Simulation summary

Formula & Symmetry & Theory & Remark & Result \\
\hline
Tb11In6Ge4 & I4/mmm & DFT (r2SCAN) & 4f levels left out & calculated E$_g$ 0.0 eV \\
YTaGe & P4/nmm & DFT (r2SCAN) & - & spontaneous magnetization 0.12 T; spin polarization at E$_F$ 31 % \\
CsH$_2$PO$_3$Se & Cm & r2SCAN shifted to the HSE06 gap & - & n (λ = 589 nm, E at 33° to a) 1.69; RI at 589 nm (along b) 1.71; principal index of refraction at λ = 589 nm with vibration direction 19° from c 1.85 \\
Nb$_2$Fe$_3$Ge & R$\bar{3}$m & DFT (r2SCAN) & - & principal EFG component V$_{zz}$ at the Ge site -2.96 ×10²¹ V/m²; Ge quadrupolar asymmetry parameter η$_Q$ 0.00; unsigned quadrupole coupling constant (QCC) of Ge 14.0 MHz; highest-frequency Ge NQR line 2.33 MHz \\
Fr3NbF7 & Cm & DFT (r2SCAN) & - & magnetic moment per atom 0.1 μB per atom \\
Sr$_2$PdAuN & P4/mmm & DFT (r2SCAN) & - & (ρλ)_max (worst transport axis) 38.6 ×10⁻¹⁶ Ω m² \\
Na$_2$Mg$_5$(PO$_4$)$_4$ & P$\bar{1}$ & DFT (r2SCAN) & - & calculated E$_g$ 5.9 eV \\
KHgScCl$_6$ & P$\bar{3}$1c & r2SCAN+rVV10 & - & effective mass of electrons 1.60 m_0 \\
Ni4AuSe8 & F-43m & DFT (r2SCAN) & - & absorption cross section per unit volume of a small sphere in water from 400 to 700 nm 22 μm²/μm³; absorption cross section per unit volume of a small sphere in water from 700 to 1350 nm 6.1 μm²/μm³ \\
KRaVS$_4$ & P2$_1$/m & r2SCAN+SOC & - & valence-band spin splitting Δ$_v$ 0.00 meV; valence-band linear Rashba/Dresselhaus spin-splitting coefficient 0.00 eV Å; conduction-electron spin splitting 0.00 meV; conduction band spin splitting parameter α$_c$ 0.00 eV Å \\
Gd$_3$Pd$_2$ & P2$_1$/c & DFT (r2SCAN) & - & elastic stiffness C46 0.4 GPa \\
La$_4$SiTeS$_2$ & P2/m & r2SCAN+rVV10 & - & g(E$_F$) 0.39 per eV per atom \\